Simulation summary

formula, symmetry, system, method, remark, result
TiSnPtSe6, P312, at 1.5 GPa, optB86b-vdW, -, volume 22.7 Å³/atom
ZrNi4Sn, F-43m, -, MS-B86bl, -, density of states within about 0.2 eV of the Fermi level 0.841 states/eV per atom
AuCu2NiSn8, I4/mmm, -, DFT-LDA, doubtful: it includes the strain energy of another functional's geometry, formation energy -0.07 eV/atom
H6K2MgZn, Fm-3m, -, B3LYP, -, bulk modulus 40 GPa
Zr2RuSi2, P4/mbm, -, PET-OMat-S (machine-learned potential), -, formation energy -0.92 eV/atom
Si3Sn, P3m1, ε_biax = +1.5% in the (0001) plane, PET-OMAD-S (machine-learned potential), -, "energy relative to the unstrained cell 4.759 meV/atom; mean in-plane stress, positive in tension 2.155 GPa"
cobalt monoboride (CoB), P6_3/mmc, fixed IrB cell, AM05, -, magnetic moment 0.00 μB/atom
AgKO2, C2/c, -, HSE06 hybrid DFT, -, computed smallest direct gap 3.301 eV
BaLa2Se5Zn, I4/mcm, -, HSE06 hybrid DFT, -, lattice constant a 8.296 Å; lattice constant c 14.32 Å; density 5.898 g/cm³; mean distance to the nearest neighbour 2.736 Å
Ag2Ir2Ni, R-3m, -, PET-OMat-S (machine-learned potential), -, bulk modulus 181 GPa
WMnFeAl, F-43m, +2% biaxial strain in the (001) plane, r2SCAN meta-GGA, -, density 10.56 g/cm³; mean distance to the nearest neighbour 2.542 Å; shortest distance from W to its first shell of neighbours 2.542 Å; longest distance from W to its first shell of neighbours 2.542 Å; strain normal to the (001) plane -1.231 %
Li2Se5Sr2Th, C2/m, fixed Sr2ThLi2S5 cell, r2SCAN meta-GGA, -, mean distance to the nearest neighbour 2.664 Å; mean distance from the Se site to its first shell of neighbours 2.872 Å